Calculated properties

crystal  theory  remark  reaction enthalpy at 298 K [eV]
reaction RuO4(g) + 8/3 NH3(g) → Ru(s) + 4/3 N2(g) + 4 H2O(g), per Ru atom deposited  CCSD(T) with measured sublimation enthalpies  -  -6.69
the reaction MoF5(g) + 5/3 SiH3CH3(g) → Mo(s) + 5/3 SiF3CH3(g) + 5/2 H2(g)  ωB97M-V with measured sublimation enthalpies  this method missed its lab check  -7.78
the reaction 1/2 [RhCl(CO)2]2(g) → Rh(s) + 2 CO(g) + Cl(g)  ωB97M(2) with measured sublimation enthalpies  the same calculation in ωB97M-V missed its lab check  3.34
IrF6/CH3CH2I process for Ir, IrF6(g) + 3 CH3CH2I(g) → Ir(s) + 3 C2H2(g) + 6 HF(g) + 3 HI(g)  ωB97M(2) with measured sublimation enthalpies  the same calculation in ωB97M-V missed its lab check  1.48